MgTaRh$_2$ intermetallic (P4/mmm)
functional: GGA-PBEsol
bulk modulus B$_0$: 135 GPa

La$_3$N$_2$S (P$\bar{3}$m1)
functional: r²SCAN
unit cell dimension a: 3.832 Å
unit-cell parameter c: 9.791 Å
density: 6.357 g cm⁻³
mean nearest-neighbour distance: 2.667 Å

K$_4$H$_3$F (I4/mmm), at 6 GPa
functional: r²SCAN
unit cell dimension a: 5.164 Å
unit-cell parameter c: 10.35 Å
density: 2.147 g cm⁻³
mean nearest-neighbour distance: 2.569 Å
shortest H–X distance (X in the first shell): 2.582 Å
distance from hydrogen to the furthest atom in its first coordination sphere: 2.628 Å

Bi$_2$Te$_2$O$_7$ (C2/m)
functional: LDA
hole effective mass (harmonic mean over directions): 1.285 m_e

BePbSn$_2$Te$_4$ (beryllium lead tin telluride) (P2/m)
functional: r²SCAN
D(E) averaged from about 0.2 eV below to about 0.2 eV above E$_F$: 0.084 states/eV per atom

BaCaSi$_4$ (barium calcium silicide) (C222$_1$)
functional: MACE-MPA-0 (machine-learned potential)
bulk modulus B$_0$: 61 GPa

ZrVAl$_2$ intermetallic (I4/mmm)
functional: PET-MAD-S 1.6 (machine-learned potential)
heat of formation: -0.32 eV atom⁻¹

La$_6$InPb$_3$ intermetallic (Pmm2)
functional: PET-MAD-S 1.6 (machine-learned potential)
G$_H$: 18.81 GPa
isotropic Young's modulus in the Voigt–Reuss–Hill (VRH) scheme: 49.24 GPa
Voigt-Reuss-Hill Poisson ratio ν$_{VRH}$: 0.309
longitudinal sound velocity v$_l$ (polycrystalline): 2.965 km/s
transverse sound velocity v$_t$ of the polycrystalline aggregate: 1.559 km/s
Debye characteristic temperature from elastic data: 160.7 K

SnGe (tin germanide) (P6$_3$mc)
functional: BLYP
D(E) averaged from about 0.2 eV below to about 0.2 eV above E$_F$: 0.035 states/eV per atom

In$_3$AlP$_2$As$_2$ (R3m)
functional: LDA
calculated direct band gap: 0.279 eV

CsNa2Bi (R-3m)
functional: PET-MAD-S 1.6 (machine-learned potential)
bulk modulus B$_0$: 11 GPa

K$_6$B$_2$SbAsP$_2$ (P1)
functional: GGA-PBEsol
average high-frequency dielectric constant: 4.849
mean long-wavelength refractive index: 2.202

Ga$_3$In$_2$Bi$_5$ intermetallic (I$\bar{4}$m2), +0.8% biaxial strain in the (100) plane
functional: HSE
calculated band gap: 0.00 eV

KNaTl2I4 (P2/m), +1.5% uniaxial strain along [100]
functional: evGW@r2SCAN
calculated direct band gap: 4.833 eV

SiSe2 (Pa-3)
functional: r2SCAN+D3(BJ)
D(E) averaged from about 0.4 eV below to about 0.4 eV above E$_F$: 0.334 states/eV per atom
relative energy E$_{rel}$ (reference: I$\bar{4}$2d structure): 487.4 meV per atom

Ti$_3$Mo$_2$Pt intermetallic (P4/mmm), at 6 GPa
functional: EAM (force field)
remark: without LO-TO splitting
maximum zone-center phonon frequency (no LO-TO splitting): 263 cm^-1